DFT results

At the DFT-r2SCAN level, a Zn atom (neighbours O at 1.95, 2.00, 2.11, 2.16 and 2.17 Å; nearest metal In at 3.16 Å; 4.5 Å from the defect) at interstitial H (charge 0; as H on metal; nearest metals Zn at 1.8 Å, Zn at 2.4 Å, Ga at 2.4 Å, In at 2.5 Å and In at 2.9 Å) in amorphous-phase InGaZnO4 (remark: a learned potential made the glass; this form is never the stable one in HSE06) shows a net s spin on the atom (in its PAW sphere) of -0.001 electrons, a net p spin on the atom (in its PAW sphere) of 0.001 electrons and a net d spin on the atom (in its PAW sphere) of 0.008 electrons.